Computed values

1. free-standing (001) slab of tetragonal (P42/nmc) ZrO2 with 8 cation layers, lattice allowed to relax in the film plane, areas evaluated as cut, nothing adsorbed, axes of the 3.6 × 3.6 × 5.2 Å cell: r2SCAN on r2SCAN+rVV10 geometries (remark: not checked against measurements; the film left that phase as it relaxed, and what it became depends on the search) slab energy in excess of the bulk crystal divided by the total area of both surfaces 1.032 J/m², energy measured from that of the bulk P21/c monoclinic structure 287.8 meV per cation, magnitude of the vacuum-level offset between the two faces 0.00 eV
2. freestanding Hf0.5Zr0.5O2 membrane with (001) faces and 12 cation layers, derived from the polar oIII polymorph (Pca2_1), alternately stacked Hf and Zr planes, polar direction parallel to c, bare faces designated by the polarization of the bulk-truncated slab: one-shot HSE06 on r2SCAN+rVV10 orbitals and geometries (remark: not checked against measurements; the film left that phase as it relaxed, and what it became depends on the search) slab energy in excess of the bulk crystal divided by the total area of both surfaces 1.498 J/m², energy measured from that of the bulk P21/c monoclinic structure 272.8 meV per cation
3. isolated HfO2(111) slab of 5 cation planes built from the cubic P-43m phase, 2 O per face in a 44 Å² surface unit cell, each replaced with 2 F: PBEsol on r2SCAN+rVV10 geometries (remark: not checked against measurements; the film left that phase as it relaxed, and what it became depends on the search) area-normalized excess energy ΔE/2A (average of both faces, relative to the crystal and free HF and H2O at 0 K) -0.375 J/m², energy measured from bulk monoclinic (P21/c) and reservoirs of free HF and H2O at 0 K 51.7 meV per cation, magnitude of the vacuum-level offset between the two faces 0.00 eV